| crystal | space group | system | method | result | experimental value |
|---|---|---|---|---|---|
| FeF₃ | P6/mmm | - | r2SCAN+U | μ₀M (noncollinearity allowed) 0.00 T; energy of the FM state above the lowest magnetic order (collinear or noncollinear) 132 meV per magnetic atom | - |
| Gd₂PdO₄ | I4/mmm | - | DFT-r2SCAN | crystal density 8.62 g/cm³; energy above the lowest-energy combination of other phases 83 meV atom⁻¹; crystal binding energy relative to isolated atoms 6.12 eV per atom; electronic DOS g(E_F) 0.25 per eV per atom | - |
| SbTeCl | P3m1 | - | r2SCAN+rVV10 | calculated energy gap 1.20 eV | - |
| Ta₂W₈Al₅ | Cmmm | non-spin-polarized | DFT-PBE | calculated energy gap 0.00 eV | - |
| double perovskite Sr₂TiMoO₆ | Fm3̄m | - | DFT-HSE06 | calculated minimum direct band gap 0.60 eV; crystal density 5.62 g/cm³ | - |
| Sc2Ni3Ge | P63/mmc | - | DFT-PBE | net magnetization 0.00 Bohr magnetons per atom | - |
| Cs₂Co₂O₅ | R3̄m | - | r2SCAN+U | crystal density 3.64 g/cm³ | - |
| Cs₄BeAs₂ | R3̄m | - | DFT-PBE | net magnetization 0.00 Bohr magnetons per atom | - |
| Bi₂HgF₈ | C2/m | - | DFT-r2SCAN | crystal density 8.46 g/cm³; crystal binding energy relative to isolated atoms 3.41 eV per atom | - |
| Ba2Pt | R-3m | - | the RPA on formation and cohesion (on PBEsol's orbitals) | formation energy in the random phase approximation -0.62 eV per atom | - |
| Ce₃Ni₂Ge₂N₃ | I4/mmm | - | DFT-r2SCAN | calculated energy gap 0.00 eV | - |
| (S₆)(NH₃) | P1 | - | rev-vdW-DF2 | crystal density 1.96 g/cm³; energy above the lowest-energy combination of other phases 72 meV atom⁻¹ | - |
| LiMn₃O₆ | Cm | - | DFT-r2SCAN | net magnetization 0.00 Bohr magnetons per atom | - |
| Ba2MgOsO6 | Fm-3m | - | DFT-r2SCAN | average volume per atom 13.2 Å³ per atom | - |
| Ta₄GeB₄C | R3m | - | DFT-r2SCAN | E_form -0.63 eV per atom | - |
| CaMg₂F₆ | P3̄1m | - | DFT-r2SCAN | crystal density 3.00 g/cm³; energy above the lowest-energy combination of other phases 25 meV atom⁻¹; crystal binding energy relative to isolated atoms 5.14 eV per atom | - |
| U₄O₉ | Pm3̄m | - | r2SCAN+U | net magnetization 0.46 Bohr magnetons per atom | - |
| RbBr | P63/mmc | - | r2SCAN+rVV10 | E_form -1.89 eV per atom | RbBr (Fm-3m): formation enthalpy = -395 kJ/mol, or -2.05 eV/atom (298 K) |
| YPdTl | P6̄2m | - | DFT-r2SCAN | bulk modulus B_0 92 GPa | - |
| YNiB4 | Cmmm | - | DFT-r2SCAN | bulk modulus B_0 203 GPa | - |
| Ba2GaSn3H | P3m1 | - | DFT-HSE06 | calculated minimum direct band gap 0.30 eV | - |
| Cs₄Ag₂O | I4/mmm | - | DFT-PBE | average volume per atom 48.8 Å³ per atom | - |
| cubic perovskite KCrF₃ | - | kelvin: 600 | PBEsol+DMFT on the frontier bands at 600 K, paramagnetic | band gap in the paramagnetic state (frontier-band DMFT) 4.0 eV; persistent local magnetic moment along one axis in the paramagnetic state (frontier-band DMFT) 4 μ_B; instantaneous m_loc along one axis (DMFT, frontier bands) 3.99 μ_B | - |
| NiFe2F6 | C2/m | - | r2SCAN+U | net magnetization 0.67 Bohr magnetons per atom | - |
| Ca₂TcO₄ | Pbam | - | DFT-r2SCAN | largest atomic magnetic moment 1.71 μ_B; μ_0M_s 0.00 T; energetic preference for ferromagnetism over the lowest-lying alternative ordering -8 meV per magnetic atom | - |
| ScIr₃B₂ | P6/mmm | - | DFT-PBE | E_form -0.38 eV per atom | - |
| FeGaS₃ | Cm | - | r2SCAN+rVV10 | average volume per atom 21.2 Å³ per atom | - |
| ordered CsIn₀.₅Al₀.₅H₃ | Cmcm | - | DFT-HSE06 | calculated minimum direct band gap 1.38 eV | - |
| CrMoO3F3 | R3 | - | r2SCAN+U | G-modulus 50 GPa; Young's modulus E 99.2 GPa | - |
| K₂Cu₃P₂ | R3̄m | - | DFT-r2SCAN | crystal density 3.00 g/cm³; energy above the lowest-energy combination of other phases 129 meV atom⁻¹; crystal binding energy relative to isolated atoms 3.12 eV per atom; electronic DOS g(E_F) 0.71 per eV per atom | - |
| YPtGa₂ | Cmcm | - | DFT-r2SCAN | average volume per atom 18.3 Å³ per atom | - |
| NaSbO₃ | R3̄c | - | DFT-r2SCAN | crystal density 5.60 g/cm³; energy above the lowest-energy combination of other phases 61 meV atom⁻¹; crystal binding energy relative to isolated atoms 4.16 eV per atom | NaSbO3 (R-3): density = 4.8 g/cm³ (powder, commercial grade, about 95% pure) |